{"compound": "white tin (elemental tin)", "method": "r²SCAN+SOC", "D(E) averaged from about 0.4 eV below to about 0.4 eV above EF [states/eV per atom]": 0.434}